Task: estimate the PBE+U result for La3Co5HfO14 [P1].
Answer: lattice constant a 5.212 Å, lattice constant b 8.231 Å and lattice constant c 8.268 Å

Q: What does r2SCAN give for trigonal In2AsP [P3m1] (-1% biaxial strain parallel to (0001))?
A: The lattice constant a is 4.195 Å, the lattice constant c is 7.002 Å, the density is 5.220 g/cm³, the mean distance to the nearest neighbour is 2.573 Å, the shortest distance from P to its first shell of neighbours is 2.562 Å and the longest distance from P to its first shell of neighbours is 2.564 Å.